Computed values

Task: estimate the HSE03 result for rhombohedral LaZnPO in R-3m (uniaxial strain ∥ [11-20]: -4.5%, transverse dimensions constant).
Answer: calculated electronic band gap 1.62 eV
In the lab, unstrained LaZnPO (phase not stated) shows an optical gap of 1.7 eV (direct allowed; weak absorption tail below 3 eV, assigned with bulk data and calculations, optical absorption).

Q: What does DFT-PBEsol give for tetragonal AgHg2GaTe4 in I-42m (in the AgCd2GaTe4 lattice)?
A: The calculated electronic band gap is 0.00 eV.

Task: estimate the DD-r2SCANH result for rhombohedral ordered Cd0.5Zn0.5Te in R3m.
Answer: calculated electronic band gap 1.77 eV

Q: What does BLYP give for SrSbO3 in R-3?
A: The calculated electronic band gap is 1.41 eV.

Q: What does hybrid DFT (HSE06) give for Mg2TiO4 in Pbam?
A: The calculated electronic band gap is 4.29 eV.

Task: estimate the hybrid DFT (HSE06) result for rhombohedral KAl2NbO6 in R3.
Answer: calculated electronic band gap 4.64 eV

Task: estimate the hybrid DFT (HSE06) result for PbH4 in C2/c (at 8 GPa).
Answer: calculated electronic band gap 0.00 eV

Q: What does hybrid DFT (HSE06) give for tetragonal ordered In0.4Al0.6P in I-4m2 (pressurized to 2 GPa)?
A: The calculated electronic band gap is 2.01 eV.

Q: What does DFT (LDA) give for orthorhombic Ba4SeS2Te in Pmmm (under uniaxial strain of +1.5% in the [001] direction)?
A: The calculated electronic band gap is 1.63 eV.

Q: What does HSE12s give for MgTi2Sn in P4/mmm?
A: The calculated electronic band gap is 0.00 eV.

Task: estimate the LMBJ result for PbTe in P63/mmc.
Answer: calculated electronic band gap 1.49 eV
Measurements on PbTe (phase not stated) find a band gap of 0.3 eV (298 K, from conductivity slope or optical absorption edge, not stated which).

Q: What does DFT-PBEsol give for trigonal BGaAlP3 in P3m1?
A: The calculated electronic band gap is 0.85 eV.